ordered TiSi0.875Ge0.125 in Fmmm / PET-MAD-S 1.6 (machine-learned potential) / formation energy -0.53 eV/atom
B2 FeTi / GGA-PBEsol (remark: without LO-TO splitting) / highest zone-center phonon frequency 253 cm-1
Pt4ZrY in F-43m / GGA-PBE / density of states within about 0.2 eV of the Fermi level 0.601 states/eV per atom
InGaAl2O6 in R3, -3% uniaxial strain along [11-20] / GGA-PBE / lattice constant c 13.58 Å / density 5.615 g/cm³ / mean distance to the nearest neighbour 1.909 Å / shortest distance from Ga to its first shell of neighbours 1.940 Å / longest distance from Ga to its first shell of neighbours 2.121 Å / mean transverse strain 0.944 %
Nd2MnO4 in Fmmm, on the lattice of Nd2CoO4 / r²SCAN / largest spin moment on one atom 3.113 μB
CrW3O12 in P4/mmm / GGA-PBE / formation energy -1.91 eV/atom
Al4NPAs2 in R3m / r²SCAN / formation energy -0.59 eV/atom
Co2Ni2SiGe in Pm, -0.75% uniaxial strain along [001] / revPBE / density of states within about 0.4 eV of the Fermi level 0.744 states/eV per atom
L10 AuAg, [100] axis strained uniaxially by +1% / GGA-PBE / density of states within about 0.2 eV of the Fermi level 0.285 states/eV per atom / mean Fermi velocity 12.28 10⁵ m/s / energy relative to the unstrained cell 0.242 meV/atom / uniaxial stress, positive in tension 0.414 GPa
ordered GaAs0.75Sb0.25 in Amm2 / DFT-LDA / volume 23.5 Å³/atom
Ni2AsBr in P-6m2, at 15 GPa / GGA-PBEsol / density of states within about 0.2 eV of the Fermi level 0.486 states/eV per atom / mean Fermi velocity 4.358 10⁵ m/s
Co2CaS4 in Fd-3m / TASK (remark: doubtful) / hole mass (harmonic mean over directions) 1.763 m_e